Computed values

wurtzite AlN (P63mc, no. 186), Sc incorporated on the Al sublattice adjacent to S incorporated on the N sublattice, charge 0, spin 1/2, about Cs symmetry, nucleus: N with 3 Al at 1.83 to 1.85 Å and 1 Sc at 2.14 Å, 2.14 Å from the atom with the most spin
functional: r2SCAN on HSE06 geometries
remark: in a test radical the isotropic part was over 25% off the all-electron value
a_iso(¹⁴N): 0.54 MHz
nitrogen-14 anisotropic hyperfine parameter (A∥ − a)/2: 1.16 MHz